Computed values

crystal  space group  case  method  remark  result
LaCu2Si2  I4/mmm  -  r2SCAN+SOC  not checked against measurements  EPC constant λ 0.292; transport electron-phonon coupling constant λtr along a 0.304; transport electron-phonon coupling constant λtr along c 0.299; logarithmic mean phonon energy, ω_log 19.2 meV
regular Hf-O bond near the interface of HfO₂ on GaN(0001)  -  1.4 Å into the amorphous HfO2 from interface 1, the Ga face, (0001), of GaN against HfO2, total charge 0, reaction: among the atoms of Hf-O + H2, a step that breaks H-H and forms O-H, Hf-H and Hf-H  r2SCAN+rVV10  one path at one site in one model; a more direct path may be much lower; not checked against measurements  ΔE‡ (forward) 0.96 eV; reverse activation energy 0.99 eV
α-quartz SiO₂(0001) surface with 9.7 F atoms/nm²  -  etch step (*O)SiF3 + H2O(g) → *OH + SiF3(OH)(g) (H2O breaking the last Si-O back bond; once the site has reacted with 1 HF), lateral cell size: 1.44 nm²  HSE06-D3(BJ)//r2SCAN+rVV10  not checked against measurements  adsorption energy of the pre-reaction complex (negative if exothermic) -0.28 eV; net energy change from isolated reactants to isolated products 0.21 eV; E(adsorbed products) − E(separated reactants) -0.30 eV; desorption energy of the gas-phase product 0.51 eV
the gas-phase reaction Rh(Me-amd)3 + H2 → RhH(Me-amd)2 + HMe-amd  -  Me-amd: N,N'-dimethylacetamidinato  transition-state theory on ωB97M-V//PBE0-D3(BJ)  not checked against measurements; oxidative addition wasn't searched  log10 of the reaction frequency per molecule (s⁻¹) in 100 Pa of co-reactant at 400 °C -2.8
alpha-Al₂O₃  #167  defect pair of lanthanum incorporated on the aluminum sublattice and lanthanum incorporated on the aluminum sublattice (LaAl–LaAl), charge +1, spin 1/2, about C1 symmetry, nucleus: La with 10 O at 2.15 to 3.01 Å, part of the defect, 4.11 Å from the atom with the most spin  r2SCAN on HSE06 geometries  the isotropic part lacks core polarization  isotropic part of the ¹³⁹La hyperfine tensor 45.0 MHz; anisotropic ¹³⁹La hyperfine coupling constant b (A∥ = a + 2b) 63.5 MHz
SiO₂/Si(001) interface  -  O atom (bonded to 2 Si at 1.63 Å with an angle of 144°; 3.1 Å from the defect's centre; 1.0 Å into the Si from the interface) at a Si dangling bond (backed by three Si, a model of the Pb1 centre) with B in place of the Si (charge -1; spin moment 1 μB; 1.0 Å into the Si from the interface) in a stack  HSE06 ΔSCF  atoms' shifts narrowly missed their lab check; one small model of the interface; the mean of any spin-split line; includes this model's interface dipole  O 1s BE shift (reference: mean peak position inside the amorphous SiO₂, defect absent) -2.30 eV
amorphous phase of In-Ga-Zn-O with 3:1:1 cation stoichiometry  -  In atom (bonded to 5 O; 3.31 Å from the defect) at interstitial H (charge +1; as a hydroxyl; nearest metals In at 2.3 Å, In at 2.6 Å, In at 2.7 Å, In at 2.9 Å and In at 3.3 Å)  HSE06 on r2SCAN geometries  such values missed their lab check, which had only other elements; a learned potential made the glass; includes a lasting rearrangement of the glass  QCC C_Q for In-115 346 MHz
Sn on Zn's site near the interface of amorphous Al2O3 on amorphous InGaZn4O7  -  0.3 Å into the amorphous Al2O3 from interface 2, at a site bonded to 3 O  TASK  one site in one model; a metastable level in HSE06; the same calculation in HSE06 missed its lab check  (+2/+1) charge transition level above the VBM of amorphous InGaZn₄O₇ 1.25 eV; (+1/0) charge transition level above the VBM of amorphous InGaZn₄O₇ 1.09 eV
zb-ZnS(110), bare  -  etch step *ZnF + HF(g) → *ZnF-F + H (on 1 S) (HF splitting its H-F bond; once the site has reacted with 1 HF), in-plane supercell area: 1.22 nm2  r2SCAN+rVV10  -  zero-point energy correction to the pre-reaction adsorption energy 0.05 eV; reaction ZPE change, ΔZPE_rxn (product minus separated reactants) 0.01 eV
zinc-blende InP  -  defect pair of beryllium incorporated on the indium sublattice and oxygen incorporated on the phosphorus sublattice (BeIn–OP), charge +2, Cs symmetry, local vibrational mode: the 6th highest of 8 found about its light atoms  r²SCAN  -  harmonic vibrational frequency 364 cm⁻¹; harmonic frequency ω with the defect oxygen atom labeled as ¹⁸O instead of ¹⁶O 363 cm⁻¹
amorphous In-Zn oxide (In:Zn = 1:5)  -  O atom (neighbours Zn at 1.99 Å (which has 4 O), Zn at 2.01 Å (3 O), Zn at 2.02 Å (4 O), In at 2.19 Å (5 O); 2.57 Å from the defect) at an O vacancy with one H 3.3 Å away (charge 0; as H on metal; the missing O was bonded to 4 Zn; the metals nearest to the vacant site are In at 1.8 Å, Zn at 2.0 Å, Zn at 2.1 Å, In at 2.5 Å and Zn at 3.4 Å)  HSE06 on r2SCAN geometries  not checked against measurements; a learned potential made the glass; it may ionize in a larger cell; this form is never the stable one in HSE06  isotropic hyperfine interaction constant of the ¹⁷O nucleus -75.6 MHz; ¹⁷O hyperfine principal value (smallest in magnitude) -64.4 MHz; principal ¹⁷O hyperfine coupling constant of intermediate magnitude -64.7 MHz; principal ¹⁷O hyperfine coupling constant of largest magnitude -97.6 MHz
clean GaN(101̄0) surface  -  intact adsorbed MgCp2, coverage = 1.01/nm2  r2SCAN on r2SCAN+rVV10 geometries  partly dissociated, with a bond stretched by over 18%  vacuum level (VL) shift due to the adsorbate, referenced to the adsorbate-free surface -0.84 eV
gaseous Si(allyl)Me3  -  name: (allyl)trimethylsilane  G0W0@ωB97X-D3(BJ)//ωB97X-D3(BJ)  -  binding energy of occupied level 13, counted from the highest, with levels of like energy grouped 18.4 eV
CCCHCC adsorbate on the CoAl(110) slab with mixed Al–Co termination and a pre-existing I adlayer of 3.3 atoms/nm²  -  periodic surface cell of 0.91 square nanometres  rev-vdW-DF2  this method missed its lab check on clean surfaces  E_f (vs. CH₄(g), H₂(g)) 7.81 eV; change in adsorption energy relative to the clean surface (positive = weaker binding) 0.87 eV
hydrogenated amorphous silicon, with 10% H (modelled as H12Si108)  -  reaction Si-H + H2S → Si-SH + H2 of one molecule with one Si-H bond, at one 1.49 Å bond picked for a low transition state, with the attacked Si bonded to 1 H and 3 Si, and the leaving H to 1 Si  PBE0-D3(BJ) on r2SCAN+rVV10 geometries  not checked against measurements; a learned potential made the glass; some cells of the glass have a lower form  energy of the pre-reaction complex relative to the gas-phase molecule and the bare glass -0.60 eV
clean Si(100)-p(2×2) with buckled dimers  -  C atom (bonded to 2 H, N and C; C-N 1.46 Å, C-C 1.53 Å; one of 2 alike) of intact adsorbed Hf(NEtMe)4, coverage = 0.42/nm2  PBEsol ΔSCF on r2SCAN+rVV10 geometries  its lab check passed, but had no case like this  C 1s core-level binding energy (CLBE, from the surface's pre-adsorption vacuum level, aligned to one measured peak) 290.58 eV